alpha-quartz silica, O self-interstitial (Oᵢ), net spin 1 μB at charge -1 and 0 μB at charge -2, in a metastable form at charge -1
functional: DD-r2SCAN
mass-weighted displacement ΔQ between the charge states (-1/-2): 3.68 amu^½ Å
largest displacement of an atom between the charge states (-1/-2): 0.27 Å

substitutional zinc (Zn_Al) near the interface in an amorphous Al₂O₃-on-InGaZn₄O₇ stack, both layers amorphous, 5.2 Å into the amorphous Al2O3 from interface 1, at a site bonded to 4 O
functional: TASK
remark: one site in one model; shallow levels aren't counted
stable charge across the gap of amorphous InGaZn4O7: -1 e

gaseous GeEt3Cl, name: chlorotriethylgermane
functional: B2GP-PLYP-D3(BJ)//ωB97X-D3(BJ)
remark: not checked against measurements; the ion is at best metastable
anion vertical detachment energy: 1.89 eV

gas-phase abstraction Pt(CH3)2(cod) + H → Pt(cyclo[CH2CH2CHCHCH2CHCHCH])(CH3)2 + H2, cod: 1,5-cyclooctadiene
functional: transition-state theory with Eckart tunneling on ωB97M-V//ωB97X-D3(BJ)
remark: not checked against measurements
log10 of the rate constant in cm³ molecule⁻¹ s⁻¹ (100 °C, high-pressure limit): -13.1
log10 of the rate constant in cm³ molecule⁻¹ s⁻¹ (200 °C, high-pressure limit): -12.6
log10 of the rate constant in cm³ molecule⁻¹ s⁻¹ (300 °C, high-pressure limit): -12.2
log10 of the rate constant in cm³ molecule⁻¹ s⁻¹ (400 °C, high-pressure limit): -11.9

gas-phase dissociative ionization e⁻ + SiPh(OMe) → SiPh + OCH3⁺ (rearranged) + 2 e⁻
functional: CCSD(T)//ωB97X-D3(BJ)
remark: not checked against measurements
thermochemical threshold energy at 0 K: 11.88 eV

baddeleyite-type hafnium oxide, C interstitial (Cᵢ), net spin 1 μB at charge +3 and 0 μB at charge +2, in a metastable form at charge +2
functional: DFT (r2SCAN)
remark: one charge is never the lowest (negative U); such values missed their lab check
emission width at 0 K (electron capture at charge +3): 0.59 eV

silicon-doped HfO₂ in the polar Pca2_1 phase, Si on 6.25% of cation sites, (111) film at -1% biaxial strain, one quasi-random Hf30Si2O64 cell, uniform polarization reversal through the tetragonal structure
functional: DFT (r2SCAN)
remark: not checked against measurements; the tetragonal structure is distorted
switching barrier: 24.0 meV per formula unit
energy of the reversed state relative to the start, with the dopants left in place: 11.2 meV per formula unit
spontaneous polarization (half the charge switched along c): 37.4 μC/cm²

the reaction MoF6* → MoF5* + F* on Mo(110) precovered with 10.7 H per nm², 1.12 nm² cell
functional: RPBE//rev-vdW-DF2
remark: the barrier may be too low, as DFT didn't follow the whole path; no saddle was found on the path; it binds differently on the clean surface; the clean surface's value is doubtful; the top lies below the separated reactants or products
energy of the proposed path's top less that on the clean surface, both relative to the gas: 0.48 eV

the reaction IrF6* + AlCl3* → IrF5* + AlCl3F* on Al/Ir-terminated IrAl(110)
functional: optB88-vdW//rev-vdW-DF2
remark: the same calculation in rev-vdW-DF2 missed its lab check; the surface itself rearranges; only an estimate, as no saddle converged
activation barrier from the separately adsorbed reactants: 0.70 eV

amorphous Ga-Zn oxide (Ga:Zn = 5:1), Ga atom (bonded to 4 O; 2.62 Å from the defect) at interstitial H (charge -1; as a hydroxyl; nearest metals Ga at 2.4 Å, Ga at 2.6 Å, Ga at 2.6 Å, Ga at 2.8 Å and Zn at 2.8 Å)
functional: LAK on r2SCAN geometries
remark: such values missed their lab check; a learned potential made the glass; it may ionize in a larger cell; metals trap two of the electrons, and in HSE06 such forms are almost never as stable as charge +1; includes a lasting rearrangement of the glass
quadrupole coupling C_Q of ⁷¹Ga: 17.4 MHz

Ti diffusion in bulk hcp Ru
functional: DFT (r2SCAN)
remark: this method missed its lab check
energy of the substitutional Ti above the most stable state of Ti there: 0.00 eV
energy of the pair of substitutional Ti and a vacancy on Ru sites above the most stable state of Ti there: 2.77 eV

cadmium telluride (F4̄3m, cubic), glide on (111) with slip vector 1/2[11̄0], in the shuffle set, with 2×10²⁰ free electrons per cm³
functional: HSE06 on r2SCAN geometries
remark: not checked against measurements
unstable stacking fault energy (also relaxed sideways): 430 mJ/m²